Simulation summary

Within HSE06+D3, a freestanding sheet of NbSe$_2$Br$_2$ (space group C2/m) (1 monolayer) is found to have a calculated smallest direct gap of 2.172 eV. Within HSEsol, a film with its surfaces parallel to the (11$\bar{2}$0) planes of SrGeF (thickness t ≈ 8 Å (ordered-cell indices), Sn substitution at the outermost Ge sites) is found to have a calculated smallest direct gap of 0.564 eV. ordered Ga$_{0.6}$Al$_{0.4}$P$_{0.2}$As$_{0.8}$ (0 1 0) (space group Cm) (film thickness 8.0 Å) was studied in HISS+SOC, where its calculated smallest direct gap equals 2.060 eV. Within vdW-DF2, the (001) surface of Ta2AlO6 (space group P42/mnm) (17.9 Å film) is found to have a calculated smallest direct gap of 1.000 eV.